DFT results

* AuGaSe2 (P-4m2), on the lattice of AgGaSe2: r²SCAN (remark: without LO-TO splitting) highest zone-center phonon frequency 254 cm-1
* tetragonal Ti₂Co (I4/mmm, tetragonal), at 8 GPa: PET-OMat-S (machine-learned potential) (remark: without LO-TO splitting) highest zone-center phonon frequency 356 cm-1
* rhombohedral tellurium disulfide (TeS₂) (R-3m, rhombohedral), -1% biaxial strain in the (0001) plane: LDA (remark: without LO-TO splitting) highest zone-center phonon frequency 302 cm-1
* tetragonal NiAgCu₂ (I-4m2, tetragonal): HISS (remark: without LO-TO splitting) highest zone-center phonon frequency 231 cm-1
* TiCoIrSn (I-4m2): HISS (remark: without LO-TO splitting) highest zone-center phonon frequency 285 cm-1
* monoclinic Mo₂WSe₆ (Cm, monoclinic), at 1.5 GPa: r²SCAN+D3(BJ) (remark: without LO-TO splitting) highest zone-center phonon frequency 349 cm-1
* Mg5S4Te (I-4m2), +0.75% biaxial strain in the (001) plane: r²SCAN (remark: without LO-TO splitting) highest zone-center phonon frequency 384 cm-1
* tetragonal IrRhSn₄ (P4/mmm, tetragonal): PET-OMat-S (machine-learned potential) (remark: without LO-TO splitting) highest zone-center phonon frequency 167 cm-1
* SrPbCl4 (P4/mmm): r²SCAN (remark: without LO-TO splitting) highest zone-center phonon frequency 210 cm-1
* HfRh4Zn2Si (P4/mmm): GGA-PBEsol (remark: without LO-TO splitting) highest zone-center phonon frequency 295 cm-1
* tetragonal ZrGa₂Al (P4/mmm, tetragonal): PET-MAD-S 1.6 (machine-learned potential) (remark: without LO-TO splitting) highest zone-center phonon frequency 291 cm-1
* trigonal Mo₂ZrS₃Te₃ (P3m1, trigonal): rVV10 (remark: without LO-TO splitting) highest zone-center phonon frequency 343 cm-1
* Nb3Co2In3 (P-62m): GGA-PBEsol (remark: without LO-TO splitting) highest zone-center phonon frequency 215 cm-1
* fct iron platinum, +1% uniaxial strain along [100]: r²SCAN (remark: without LO-TO splitting) highest zone-center phonon frequency 238 cm-1
* orthorhombic beryllium silicon nitride, +1.6% biaxial strain in the (001) plane: r²SCAN (remark: without LO-TO splitting) highest zone-center phonon frequency 928 cm-1
* trigonal Li₂BaTe₂ (P-3m1, trigonal): PET-OMat-S+D3(BJ) (machine-learned potential) (remark: without LO-TO splitting) highest zone-center phonon frequency 329 cm-1
* Hf3TiRh4P4 (P-43m): HSE (remark: without LO-TO splitting) highest zone-center phonon frequency 324 cm-1
* monoclinic LiSbS (P2₁/m, monoclinic): MACE-MPA-0 (machine-learned potential) (remark: without LO-TO splitting) highest zone-center phonon frequency 342 cm-1
* orthorhombic GaAlAsSb (Pmc2₁, orthorhombic): GGA-PBEsol (remark: without LO-TO splitting) highest zone-center phonon frequency 348 cm-1
* monoclinic PtSSe (C2/m, monoclinic), -1.2% biaxial strain in the (100) plane: optPBE-vdW (remark: without LO-TO splitting) highest zone-center phonon frequency 317 cm-1
* monoclinic Bi₂Se₂IBr (Pm, monoclinic), +0.8% uniaxial strain along [001]: LDA (remark: without LO-TO splitting) highest zone-center phonon frequency 180 cm-1
* monoclinic Ag₂CdGeSe₂Te₂ (C2, monoclinic): r²SCAN (remark: without LO-TO splitting) highest zone-center phonon frequency 253 cm-1
* monoclinic molybdenum diphosphide (MoP₂) (C2/m, monoclinic): MACE-MPA-0 (machine-learned potential) (remark: without LO-TO splitting) highest zone-center phonon frequency 332 cm-1
* rhombohedral Nb₂CuC (R-3m, rhombohedral): GGA-PBEsol (remark: without LO-TO splitting) highest zone-center phonon frequency 655 cm-1
* In4N3As (P3m1), -3.6% uniaxial strain along [0001]: PET-OMat-S (machine-learned potential) (remark: without LO-TO splitting) highest zone-center phonon frequency 519 cm-1
* Au2CuSi (P4/mmm): GGA-PBEsol (remark: without LO-TO splitting) highest zone-center phonon frequency 179 cm-1
* tetragonal MnCuN (P4/nmm, tetragonal), at 12 GPa: CHGNet 0.3.0 (machine-learned potential) (remark: without LO-TO splitting) highest zone-center phonon frequency 508 cm-1
* BeGaAlTe4 (I-4), -0.8% biaxial strain in the (001) plane: r²SCAN (remark: without LO-TO splitting) highest zone-center phonon frequency 451 cm-1
* tetragonal YHfIr₂Al (I-4m2, tetragonal): GGA-PBEsol (remark: without LO-TO splitting) highest zone-center phonon frequency 332 cm-1
* trigonal CoNiCuSn₂ (P3m1, trigonal), -2% biaxial strain in the (11-20) plane: GGA-PBEsol (remark: without LO-TO splitting) highest zone-center phonon frequency 282 cm-1
* orthorhombic KPSSe₂ (Immm, orthorhombic): HSE (remark: without LO-TO splitting) highest zone-center phonon frequency 535 cm-1
* orthorhombic ordered CsCl₀.₂I₀.₈ (Immm, orthorhombic): r²SCAN (remark: without LO-TO splitting) highest zone-center phonon frequency 105 cm-1